First-principles data

formula, case, functional, remark, κph at 300 K for a 20 nm phonon-boundary scattering length [W/m-K], κph at 300 K for a 100 nm phonon-boundary scattering length [W/m-K], κph at 300 K for a 1000 nm phonon-boundary scattering length [W/m-K]
3C-silicon carbide, "Hf dopant on a Si site (HfSi), neutral, 1e20 defects/cm³", r2SCAN + T-matrix and Boltzmann transport, this method missed its lab check, 30.5, 65.7, 98.1